grain boundary diffusion of Pb along the Σ5 (310)[001] symmetric tilt grain boundary in fcc Rh; RPBE (remark: the same calculation in r2SCAN missed its lab check); energy of the substitutional Pb above the most stable state of Pb there: 0.00 eV; energy of the pair of substitutional Pb and a vacancy on Rh sites above the most stable state of Pb there: 0.51 eV; energy of the Pb interstitial or interstitialcy above the most stable state of Pb there: 0.87 eV
amorphous HfO₂ sandwiched between Ti₃AlC(001) electrodes, Al atom (bonded to 1 Cl at 2.24 Å and 8 Ti at 2.66 to 3.20 Å; bonded to the added Cl; 0.3 Å into the electrode from the electrode's outer plane) at Cl on O's site (1.9 Å into the amorphous HfO2 from the electrode's outer plane) in a stack; r2SCAN ΔSCF (remark: atoms' shifts narrowly missed their lab check; one small model of the interface; the stack's own moments are left out; the frozen core made Al's shifts 12% off in test molecules); core-level Al 2p binding-energy shift (relative to the same atom without the defect): -0.28 eV
amorphous In-Ga oxide (In:Ga = 1:2), O atom (bonded to 2 In and 1 Ga; 2.56 Å from the defect) at interstitial H (charge +1; as a hydroxyl; nearest metals Ga at 2.4 Å, In at 2.6 Å, In at 2.7 Å, In at 3.0 Å and Ga at 3.1 Å); DFT-r2SCAN (remark: such values missed their lab check; a learned potential made the glass); quadrupole coupling C_Q of ¹⁷O: 5.63 MHz; field-gradient asymmetry η: 0.10
HNMe2 adsorbed on GaN(0001), with three Cl for every four top Ga atoms, adsorbed as the whole molecule, 0.95 per square nanometre; r2SCAN+rVV10 (remark: the slab has an unscreened polarization field); shortest nonbonded distance from adsorbate H to surface Cl: 2.75 Å